Formula & Space group & experiment & Theory & Result \\
\hline
HgIBr & Pca21, No. 29 & - & r2SCAN+D4 & ρ 6.15 g/cm3 \\
NaMn2HO2 & Cmc21 & - & r²SCAN & ρ 3.48 g/cm3; atomization energy per atom 3.95 eV per atom \\
AlCaB3O7 & Cmme, No. 67 & density = 3.44 g/cm³ (johachidolite, calculated from X-ray cell) & r²SCAN & ρ 3.45 g/cm3; atomization energy per atom 6.63 eV per atom \\
AgSO4 & Ibam, No. 72 & - & r²SCAN & ρ 4.13 g/cm3; energy relative to competing phases 20 meV atom⁻¹; atomization energy per atom 3.86 eV per atom \\